{"formula": "TaSn₃S₈", "sg": "C2/m, #12", "xc": "HSE06+D3(BJ)", "DOS near E_F (about ±0.4 eV) [states/eV per atom]": 0.123}
{"formula": "HfTi₂Fe₃Ir₃Ga₃", "sg": "Imm2, #44", "xc": "DFT (PBEsol)", "DOS near E_F (about ±0.4 eV) [states/eV per atom]": 0.344}
{"formula": "Ta₂Mo₂Se₅Te₃", "sg": "P3m1, #156", "case": "neutral tantalum self-interstitial, 36-atom simulation cell", "xc": "DFT (PBEsol)", "remark": "doubtful: the cells may differ in a second way, such as a distortion that only some of them made, so their differences needn't come from the stated change", "DOS near E_F (about ±0.4 eV) [states/eV per atom]": 0.408, "M_tot per cell [μ_B]": 0.000, "maximum spin magnetic moment on a single atom [μ_B]": 0.000}
{"formula": "Ti₂NiAl", "sg": "P4/mmm, #123", "case": "neutral nickel vacancy, 32-atom simulation cell", "xc": "DFT (PBEsol)", "DOS near E_F (about ±0.4 eV) [states/eV per atom]": 1.083}